Calculations on cubic silicon(IV) sulfide [Pa-3] with PBE+D3(BJ) yield a relative energy vs. the Ibam polymorph of 390.7 meV/atom.